| compound | space group | case | functional | remark | result |
|---|---|---|---|---|---|
| Na2AuSb | Cmcm | Mg on Na's site | DD-RSH-CAM | further charges may be stable | transition level above valence band (+1/0) 0.80 eV; transition level below conduction band (+1/0) 0.00 eV |
| AsBiIr2Ti2 | Pm | substitutional C on the As site (CAs), site 1a: 0.99 0 0.51 | HSE06 | - | transition level above valence band (+1/0) 0.21 eV; transition level below conduction band (+1/0) 1.03 eV; transition level above valence band (0/-1) 0.30 eV; transition level below conduction band (0/-1) 0.94 eV |
| CdZn4S5 | P3m1 | S vacancy, site 1b at 1/3 2/3 0.77 | r2SCAN with HSE06 band edges | further charges may be stable | transition level above valence band (+2/0) 1.44 eV; transition level below conduction band (+2/0) 1.12 eV |
| delafossite CuInO2 | R-3m | Sn on In's site | HSE06 | - | transition level above valence band (+1/0) 1.59 eV; transition level below conduction band (+1/0) 0.10 eV |
| I-Cu2WS4 | I-42m | interstitial H | DD-RSH-CAM | - | transition level above valence band (+1/0) 1.35 eV; transition level below conduction band (+1/0) 1.45 eV |
| CdMgTe2 | Pmn2_1 | Cd-on-Te antisite defect (CdTe) | HSE06 | further charges may be stable | transition level above valence band (+2/0) 1.34 eV; transition level below conduction band (+2/0) 1.01 eV; transition level above valence band (0/-1) 2.11 eV; transition level below conduction band (0/-1) 0.24 eV |
| Mg2O8Pt3 | C2/m | substitutional F on the O site (FO), 4i Wyckoff site with reduced coordinates (0.4, 0, 0.63) | r2SCAN with HSE06 band edges | further charges may be stable | transition level above valence band (+1/0) 1.48 eV; transition level below conduction band (+1/0) 1.56 eV; transition level above valence band (0/-1) 2.25 eV; transition level below conduction band (0/-1) 0.79 eV |
| K-phase YSiO2N | C2/c | C on O's site, site 8f at 0.16 0.48 0.7 | DD-RSH-CAM | By its imaginary polar vibration the perfect crystal would distort at 0 K, and these numbers are for the undistorted form | transition level above valence band (+4/+2) 2.53 eV; transition level below conduction band (+4/+2) 4.58 eV; transition level above valence band (+2/+1) 3.20 eV; transition level below conduction band (+2/+1) 3.90 eV; transition level above valence band (-1/-2) 4.01 eV; transition level below conduction band (-1/-2) 3.10 eV |
| gallium monophosphide (GaP) | - | complex formed by substitutional Zn on the Ga site and substitutional Cd on the Ga site (ZnGa–CdGa) | HSE06 | - | transition level above valence band (0/-1) 0.11 eV; transition level below conduction band (0/-1) 2.13 eV; transition level above valence band (-1/-2) 0.49 eV; transition level below conduction band (-1/-2) 1.75 eV |
| baddeleyite-type hafnium(IV) oxide | - | interstitial Au (Au(i)) | HSE06 | further charges may be stable | transition level above valence band (+3/+2) 2.04 eV; transition level below conduction band (+3/+2) 3.68 eV; transition level above valence band (+2/+1) 2.11 eV; transition level below conduction band (+2/+1) 3.61 eV; transition level above valence band (+1/-1) 3.86 eV; transition level below conduction band (+1/-1) 1.86 eV |
| anhydrite II (anhydrous calcium sulfate) | - | native O interstitial (O(i)) | r2SCAN with HSE06 band edges | - | transition level above valence band (+1/0) 1.47 eV; transition level below conduction band (+1/0) 6.62 eV; transition level above valence band (0/-1) 3.28 eV; transition level below conduction band (0/-1) 4.81 eV; transition level above valence band (-1/-2) 4.51 eV; transition level below conduction band (-1/-2) 3.58 eV |
| cubic zinc dioxide | - | substitutional F on the O site (FO) | HSE06 | further charges may be stable | transition level above valence band (0/-1) 1.08 eV; transition level below conduction band (0/-1) 3.39 eV |
| BaS3Te | Pnma | substitutional P on the S site (PS), Wyckoff 8d, x = 0.12, y = 0.51, z = 0.84 | r2SCAN+rVV10 with HSE06 band edges | - | transition level above valence band (+3/+2) 0.82 eV; transition level below conduction band (+3/+2) 1.86 eV; transition level above valence band (+2/+1) 1.01 eV; transition level below conduction band (+2/+1) 1.67 eV; transition level above valence band (0/-1) 1.42 eV; transition level below conduction band (0/-1) 1.26 eV |
| sulvanite-type copper tantalum sulfide | - | interstitial H (H(i)) | r2SCAN with HSE06 band edges | - | transition level above valence band (+1/0) 1.42 eV; transition level below conduction band (+1/0) 1.50 eV; transition level above valence band (0/-1) 1.77 eV; transition level below conduction band (0/-1) 1.15 eV |
| Sr5Ga6O14 | P21/c | Ga vacancy, site 4e at 0.39 0.06 0.21 | r2SCAN with HSE06 band edges | further charges may be stable | transition level above valence band (+3/+2) 0.39 eV; transition level below conduction band (+3/+2) 4.38 eV; transition level above valence band (+2/+1) 0.83 eV; transition level below conduction band (+2/+1) 3.93 eV; transition level above valence band (+1/-1) 1.55 eV; transition level below conduction band (+1/-1) 3.21 eV |
| P3Sr | C2/m | vacant P site (VP), 4i Wyckoff site with reduced coordinates (0.33, 0, 0.34) | HSE06 | further charges may be stable | transition level above valence band (+1/0) 0.94 eV; transition level below conduction band (+1/0) 0.03 eV |